Simulation summary

With RS-DDH, we obtain for tetragonal Zn₃Cd₂Se₅ (space group I4̄m2, #119) a theoretical VBM–CBM gap of 1.9 eV. Calculations on tetragonal SnNiCa (space group P4/nmm, #129) (under uniaxial strain of +2% in the [001] direction) with HLE17 yield a theoretical VBM–CBM gap of 0.0 eV.